formula & case & functional & remark & Zn 2p3/2 binding energy (referenced to the vacuum level of the adsorbate-free surface, calibrated to one measured line) [eV] \\
\hline
bare wurtzite ZnO(10-10) & surface Zn atom (bonded to 3 O, and to Br of the adsorbate; level with the adsorbate-free surface's top heavy atom; Zn-O 1.94 to 2.08 Å, Zn-adsorbate Br 2.43 Å) beside reacted HBr (split into Br (on Zn) and H (on O)), coverage 0.75 per nm² & r²SCAN ΔSCF on r²SCAN+rVV10 geometries & its lab check passed, but had no case like this; its calibration, in a metal, may not carry over; other products may be lower & 1026.99 \\